Calculated properties

coincidence interface of tetragonal MoSi2(110) with TiN(001), matched at 6:12 surface cells, rotated by 1.7°, TiN strained by 2.7% and -3.8% by RPBE (remark: the same calculation in r2SCAN missed its lab check; an idealized interface; the partner is strained, as a thick film wouldn't be) → adhesion energy 0.73 J/m^2
the coincidence interface of Ir(111) with N-terminated wurtzite AlN(000-1), matched at 4:3 surface cells, rotated by 30°, AlN strained by 1% and 1% by RPBE (remark: the same calculation in r2SCAN missed its lab check; an idealized interface) → adhesion energy 2.44 J/m^2, interfacial work of separation, each face keeping its own interfacial atoms 3.44 J/m^2
the Si-terminated fluorite CoSi2(111) / 4 atomic planes of hcp Ru(0001) / Si-terminated fluorite CoSi2(111) junction, listed from the bottom up, matched at 7:13:7 surface cells, strained by up to 1.3%, each crystal's close-packed rows turned from the last one's by 5° then 5°, the two leads aligned by PBEsol (remark: the same calculation in r2SCAN missed its lab check; an idealized interface) → Dupré work of adhesion W_A between Ru and the CoSi2 on top of it 4.13 J/m^2
coherent interface of Rh(111) with Ru(0001), matched at 1:1 surface cells, rotated by 0°, Ru strained by -0.6% and -0.6% by r2SCAN+rVV10 (remark: the same calculation in r2SCAN missed its lab check; an idealized interface) → adhesion energy 5.93 J/m^2
bcc Mo(110) / 4 atomic planes of W2N (fcc metal with ordered N in half of its octahedral holes)(001) / bcc Mo(110) junction, listed from the bottom up, matched at 8:3:8 surface cells, strained by up to 2.6%, each crystal's close-packed rows turned from the last one's by 8° then 8° by RPBE (remark: the same calculation in r2SCAN missed its lab check; an idealized interface; a layer is distorted or partly rebuilt; a lower structure may exist) → work of adhesion W_ad of the interface between W2N and the top Mo layer 4.12 J/m^2
hcp Ti(0001) / L12 Al3Sc(111) junction, listed from the bottom up, matched at 4:1 surface cells, strained by up to 0.8%, close-packed rows parallel by RPBE (remark: the same calculation in r2SCAN missed its lab check; an idealized interface) → W_a for Al3Sc over Ti 2.94 J/m^2
the coincidence interface of NiAl(110) with Ru(0001), matched at 8:15 surface cells, rotated by 30°, Ru strained by -0.2% and -2.2% by RPBE (remark: the same calculation in r2SCAN missed its lab check; an idealized interface) → adhesion energy 3.09 J/m^2
C54 TiSi2(001) / 4 atomic planes of hcp Ru(0001) / C54 TiSi2(001) junction, listed from the bottom up, matched at 1:3:1 surface cells, strained by up to 1.4%, close-packed rows parallel, with a the shortest axis and c the longest by RPBE (remark: the same calculation in r2SCAN missed its lab check; an idealized interface) → Dupré work of adhesion W_A between Ru and the TiSi2 on top of it 4.21 J/m^2
the bcc W(110) / 2 atomic planes of bcc Mo(110) / bcc W(110) junction, listed from the bottom up, strained by up to 0.4%, close-packed rows parallel by r2SCAN (remark: this method missed its lab check; an idealized interface) → thermodynamic work of adhesion, Mo/upper W interface 6.60 J/m^2
the coincidence interface of C54 TiSi2(001) with bcc Ta(110), matched at 6:15 surface cells, rotated by 10.7°, Ta strained by 1.6% and 0.2%, with a the shortest axis and c the longest by PBEsol (remark: the same calculation in r2SCAN missed its lab check; an idealized interface) → adhesion energy 4.06 J/m^2, interfacial work of separation, each face keeping its own interfacial atoms 4.10 J/m^2
bcc Mo(110) / 3 atomic planes of Ta-terminated rock-salt TaN(111) / bcc W(110) junction, listed from the bottom up, matched at 6:5:6 surface cells, strained by up to 1.1%, each crystal's close-packed rows turned from the last one's by 19° then 19° by PBEsol (remark: the same calculation in r2SCAN missed its lab check; an idealized interface) → ideal work of adhesion between the TaN layer and the molybdenum below it 5.35 J/m^2, work of adhesion W_ad of the interface between TaN and the top W layer 5.63 J/m^2
L12 Al3Sc(111) / C11b WSi2(110) junction, listed from the bottom up, matched at 4:7 surface cells, strained by up to 2%, each crystal's close-packed rows turned from the last one's by 10° by PBEsol (remark: the same calculation in r2SCAN missed its lab check; an idealized interface) → work of adhesion of WSi2 on Al3Sc 2.76 J/m^2
bcc Mo(110) / 4 atomic planes of fcc Rh(111) / bcc Mo(110) junction, listed from the bottom up, matched at 5:6:5 surface cells, strained by up to 2.8%, each crystal's close-packed rows turned from the last one's by 19° then 19° by RPBE (remark: the same calculation in r2SCAN missed its lab check; an idealized interface) → thermodynamic work of adhesion, Rh/upper Mo interface 4.07 J/m^2
the hcp Ru(0001) / D022 Al3Ta(112) junction, listed from the bottom up, matched at 13:3 surface cells, strained by up to 2%, each crystal's close-packed rows turned from the last one's by 21° by PBEsol (remark: the same calculation in r2SCAN missed its lab check; an idealized interface) → W_a for Al3Ta over Ru 4.35 J/m^2
bcc W(110)/N-terminated NaCl-type TiN(111) (3 atomic layers)/bcc W(110) stack, listed from the bottom up, matched at 10:9:10 surface cells, strained by up to 1.3%, close-packed rows parallel by PBEsol (remark: the same calculation in r2SCAN missed its lab check; an idealized interface) → work of adhesion W_ad of the interface between TiN and the top W layer 4.90 J/m^2
the Pd3Si-terminated Fe2P-type Pd2Si(0001) / 7 atomic planes of N-terminated rock-salt TiN(111) / Pd3Si-terminated Fe2P-type Pd2Si(0001) junction, listed from the bottom up, matched at 3:13:3 surface cells, strained by up to 2.6%, each crystal's close-packed rows turned from the last one's by 7° then 7°, the two leads twinned by r2SCAN (remark: this method missed its lab check; an idealized interface) → W_a, TiN/overlying Pd2Si interface 1.40 J/m^2
fcc Rh(111) / 1 atomic plane of hcp Ti(0001) / fcc Rh(111) junction, listed from the bottom up, matched at 16:13:16 surface cells, strained by up to 1%, each crystal's close-packed rows turned from the last one's by 14° then 14°, the two leads twinned by r2SCAN (remark: this method missed its lab check; an idealized interface) → thermodynamic work of adhesion, Ti/upper Rh interface 5.65 J/m^2
the coincidence interface of NiAl(110) with N-terminated wurtzite AlN(000-1), matched at 8:11 surface cells, rotated by 12.4°, AlN strained by 3.7% and -2.7% by r2SCAN (remark: this method missed its lab check; an idealized interface; the partner is strained, as a thick film wouldn't be; a lower structure may exist; depends a little on the partner's thickness) → adhesion energy 3.44 J/m^2
fcc Cu(111) / Zr-terminated P6/mmm Zr4Al3(10-10) junction, listed from the bottom up, matched at 15:3 surface cells, strained by up to 2.5%, each crystal's close-packed rows turned from the last one's by 16° by r2SCAN (remark: this method missed its lab check; an idealized interface) → W_a for Zr4Al3 over Cu 2.89 J/m^2
CsCl-type NiAl(110) / L12 Al3Sc(111) junction, listed from the bottom up, matched at 10:4 surface cells, strained by up to 0.6%, each crystal's close-packed rows turned from the last one's by 6° by PBEsol (remark: the same calculation in r2SCAN missed its lab check; an idealized interface) → work of adhesion of Al3Sc on NiAl 2.53 J/m^2
hcp Ru(0001) / I4/mmm Al4Ca(100) junction, listed from the bottom up, matched at 29:4 surface cells, strained by up to 2.2%, each crystal's close-packed rows turned from the last one's by 9° by r2SCAN (remark: this method missed its lab check; an idealized interface) → W_a for Al4Ca over Ru 3.40 J/m^2
the CsCl-type RuAl(110) / CsCl-type IrAl(110) junction, listed from the bottom up, strained by up to 0.2%, close-packed rows parallel by PBEsol (remark: the same calculation in r2SCAN missed its lab check; an idealized interface) → work of adhesion of IrAl on RuAl 5.04 J/m^2
hcp Ru(0001) / Ca-terminated CrB-type CaSi(010) junction, listed from the bottom up, matched at 6:2 surface cells, strained by up to 2%, close-packed rows parallel by RPBE (remark: the same calculation in r2SCAN missed its lab check; an idealized interface; a lower structure may exist) → W_a for CaSi over Ru 1.97 J/m^2
fcc Cu(111) / C54 TiSi2(001) junction, listed from the bottom up, matched at 13:4 surface cells, strained by up to 2.4%, each crystal's close-packed rows turned from the last one's by 15°, with a the shortest axis and c the longest by RPBE (remark: the same calculation in r2SCAN missed its lab check; an idealized interface) → W_a for TiSi2 over Cu 1.93 J/m^2
coincidence interface of Si-terminated CoSi2(111) with β-Si3N4(0001), matched at 4:1 surface cells, rotated by 0°, Si3N4 strained by -1.2% and -1.2% by PBEsol (remark: the same calculation in r2SCAN missed its lab check; an idealized interface) → adhesion energy 3.15 J/m^2
hcp-Ru(0001)/rocksalt-TiN(001) (6 atomic layers)/hcp-Ru(0001) junction, listed from the bottom up, matched at 16:11:16 surface cells, strained by up to 2.1%, each crystal's close-packed rows turned from the last one's by 4° then 4° by PBEsol (remark: the same calculation in r2SCAN missed its lab check; an idealized interface; a lower structure may exist) → work of adhesion W_ad of the interface between TiN and the top Ru layer 2.31 J/m^2
fcc Rh(111) / one sheet of 2H-MoS2 / fcc Rh(111) junction, listed from the bottom up, matched at 4:3:4 surface cells, strained by up to 1.3%, each crystal's close-packed rows turned from the last one's by 30° then 30°, the two leads twinned, taking the sheet's zigzag rows by rev-vdW-DF2 (remark: the same calculation in r2SCAN missed its lab check; an idealized interface) → work of adhesion (between the 2H-MoS2 and the upper Rh) 1.49 J/m²
Mo/Ru/Mo structure with (110)-oriented bcc Mo on both sides of 7 monolayers of (0001)-oriented hcp Ru, listed from the bottom up, matched at 14:15:14 surface cells, strained by up to 1.8%, each crystal's close-packed rows turned from the last one's by 11° then 11° by RPBE (remark: the same calculation in r2SCAN missed its lab check; an idealized interface) → thermodynamic work of adhesion, Ru/upper Mo interface 4.23 J/m^2
the fcc Al(111) / one sheet of graphene / fcc Al(111) junction, listed from the bottom up, matched at 3:4:3 surface cells, strained by up to 0.2%, each crystal's close-packed rows turned from the last one's by 30° then 30°, the two leads twinned, taking the sheet's zigzag rows by rev-vdW-DF2 (remark: the same calculation in r2SCAN missed its lab check; an idealized interface) → work of adhesion (between the graphene and the upper Al) 0.35 J/m²
coincidence interface of Si-terminated CoSi2(111) with Al-terminated α-Al2O3(0001), matched at 7:4 surface cells, rotated by 19.1°, Al2O3 strained by 4.5% and 4.5% by RPBE (remark: the same calculation in r2SCAN missed its lab check; an idealized interface; the partner is strained, as a thick film wouldn't be) → adhesion energy 0.30 J/m^2
C54 TiSi2(001) / fcc Rh(111) junction, listed from the bottom up, matched at 1:3 surface cells, strained by up to 1.3%, close-packed rows parallel, with a the shortest axis and c the longest by r2SCAN (remark: this method missed its lab check; an idealized interface; it has moments that may be an artifact) → interfacial work of adhesion between the TiSi2 underlayer and the Rh overlayer 5.09 J/m^2
the coincidence interface of Cu(111) with Ti-terminated TiN(111), matched at 4:3 surface cells, rotated by 30°, TiN strained by -2.4% and -2.4% by r2SCAN+rVV10 (remark: the same calculation in r2SCAN missed its lab check; an idealized interface) → adhesion energy 4.20 J/m^2